First-principles data

HSE06 ΔSCF on r²SCAN+rVV10 geometries predicts that a Cl atom (bonded to Al) of intact adsorbed AlMe2Cl on amorphous SiO<sub>2</sub> surface at a coverage of 4.1 F atoms per nm² (coverage 0.69 per nm²) (remark: not checked against measurements; one small patch, and a learned potential made the glass; the surface is metastable, as it has a lower form; at best metastable, as a reacted form is lower) has a ΔE<sub>B</sub>(Cl 2p3/2) relative to gaseous Me2AlCl, Cl bonded to Al of -0.92 eV.
PBEsol ΔSCF on r²SCAN+rVV10 geometries predicts that a Cl atom (in Cl4Hf; bonded to Hf; Cl-Hf 2.34 Å; one of 2 alike) of reacted HfCl4 (turned into Cl4H2HfS (with H2S from the slab, on S and Zn)) on zinc-blende ZnS(110), with one H2S for each top Zn, a third of them split into SH and H (coverage 0.82 per nm²) (remark: not checked against measurements; the surface is metastable, as it has a lower form; other products may be lower) has a Cl 2p3/2 BE shift (reference: Cl attached to Hf in HfCl<sub>4</sub> vapor) of -2.54 eV.
HSE06 ΔSCF on r²SCAN+rVV10 geometries predicts that a Cl atom (in Cl3H3N2W; bonded to W; one of 3 alike) of the adsorbed product of the step N-WCl4* + N2H4 → N-WCl3(NHNH2)* + HCl (earlier: WCl5 binds at N-H and loses Cl as HCl) on β-Si<sub>3</sub>N<sub>4</sub>(0001) surface with 6.0 NH<sub>2</sub> and 6.0 NH groups per nm² (coverage 0.67 per nm²) (remark: not checked against measurements; the product may have lower forms) has a Cl 2p3/2 BE shift (reference: Cl attached to H in HCl vapor) of -5.25 eV.
RPBE ΔSCF on r²SCAN+rVV10 geometries predicts that a Cl atom (bonded to 3 Pt of the surface) of the adsorbed product of the step BCl3 → BCl2* + Cl* on clean Pt(111) surface (coverage 0.94 per nm²) (remark: not checked against measurements; the program warned about the relaxation's electronic state; the product may have lower forms) has a Cl 2p3/2 binding energy shift relative to Cl bonded to B in gas-phase BCl<sub>3</sub> (work function of the adsorbate-free surface added) of -2.71 eV.
PBEsol ΔSCF on r²SCAN+rVV10 geometries gives a Cl atom (bonded to Hf; one of 2 alike) of intact adsorbed HfCl4 on NH<sub>2</sub>/H-terminated GaN(10-10) (one NH<sub>2</sub> on each top-layer Ga, one H on each top-layer N) (coverage 1.01 per nm²) (remark: not checked against measurements) a Cl 2p3/2 BE shift (reference: Cl attached to Hf in HfCl<sub>4</sub> vapor) of -3.60 eV.
HSE06 ΔSCF on r²SCAN+rVV10 geometries predicts that a Cl atom (bonded to Hf, and to 2 Hf of the surface) of intact adsorbed HfCl4 on pristine monoclinic HfO<sub>2</sub>(001) (coverage 0.95 per nm²) (remark: not checked against measurements; the surface is metastable, as it has a lower form; partly dissociated, with a bond stretched by over 18%; a bond of the surface opens) has a Cl 2p3/2 BE shift (reference: Cl attached to Hf in HfCl<sub>4</sub> vapor) of -1.11 eV.
r²SCAN ΔSCF on r²SCAN+rVV10 geometries predicts that a Cl atom (in AlCl2; bonded to Al, and to Zn of the surface) of reacted AlCl3 (split into AlCl2 (on O and Zn) and Cl (on Zn)) on hydroxylated (0001) surface of wurtzite ZnO with 5.6 bridging OH groups per nm² (coverage 0.92 per nm²) (remark: not checked against measurements; the slab has an unscreened polarization field; other products may be lower) has a Cl 2p3/2 BE shift (reference: Cl attached to Al in AlCl<sub>3</sub> vapor) of -3.63 eV, an initial-state term of ΔE<sub>B</sub>(Cl 2p3/2) relative to Cl attached to Al in AlCl<sub>3</sub> gas of -2.07 eV and a final-state relaxation contribution to the Cl 2p3/2 chemical shift from chlorine bonded to aluminum in the free AlCl<sub>3</sub> molecule of -1.56 eV.
HSE06 ΔSCF on r²SCAN+rVV10 geometries predicts that a Cl atom (bonded to Si; accepting 2 H bonds from O; one of 2 alike) of intact adsorbed SiH2Cl2 on AlN(0001) with 75% OH and 25% H<sub>2</sub>O on the top-layer Al sites (coverage 1.00 per nm²) (remark: not checked against measurements; the slab has an unscreened polarization field; the surface is metastable, as it has a lower form; at best metastable, as a reacted form is lower; a bond of the surface opens) has a Cl 2p3/2 BE shift (reference: Cl attached to Si in SiH<sub>2</sub>Cl<sub>2</sub> vapor) of -3.31 eV.
RPBE ΔSCF on r²SCAN+rVV10 geometries predicts that a Cl atom (bonded to Nb; one of 2 alike) of intact adsorbed NbCl5 on Ru(0001) slab with an ordered (2×2) overlayer of O adatoms in threefold hcp positions (¼ monolayer) (coverage 0.99 per nm²) (remark: not checked against measurements) has a ΔE<sub>B</sub>(Cl 2p3/2) + Φ(adsorbate-free surface), relative to the average over 5 Cl bonded to Nb in gaseous NbCl<sub>5</sub> of -3.08 eV.
RPBE ΔSCF on r²SCAN+rVV10 geometries predicts that a Cl atom (in Cl2OW; bonded to W, and to Rh of the surface) of reacted WOCl4 (split into Cl2OW (on Rh) and 2 × Cl (on Rh)) on clean Rh(111) surface (coverage 1.01 per nm²) (remark: not checked against measurements; other products may be lower) has a Cl 2p3/2 binding energy shift relative to Cl bonded to W in gas-phase WOCl<sub>4</sub> (work function of the adsorbate-free surface added) of -2.08 eV.
r²SCAN ΔSCF on r²SCAN+rVV10 geometries gives a Cl atom (bonded to Si of the surface) of reacted SiMe3Cl (split into C3H9Si (on Si) and Cl (on Si)) on bare Si(111), with adatoms and rest atoms (2×2) (coverage 0.65 per nm²) (remark: not checked against measurements; the real surface's full reconstruction is left out; other products may be lower) a Cl 2p3/2 binding energy shift relative to Cl bonded to Si in gas-phase trimethylchlorosilane of -1.52 eV, an initial-state part of the Cl 2p3/2 shift (relative to Cl bonded to Si in gaseous SiMe3Cl) of 0.73 eV and a final-state (screening) part of the Cl 2p3/2 shift (relative to Cl bonded to Si in gaseous SiMe3Cl) of -2.25 eV.
PBEsol ΔSCF on r²SCAN+rVV10 geometries gives a Cl atom (bonded to Ta) of intact adsorbed TaCl5 on clean W(110) surface (coverage 0.88 per nm²) (remark: not checked against measurements; partly dissociated, with a bond stretched by over 18%; at best metastable, as a reacted form is lower; a charge-transfer final state, so the main line may lie higher) a ΔE<sub>B</sub>(Cl 2p3/2) + Φ(adsorbate-free surface), relative to the average over 5 Cl bonded to Ta in gaseous TaCl<sub>5</sub> of -2.70 eV.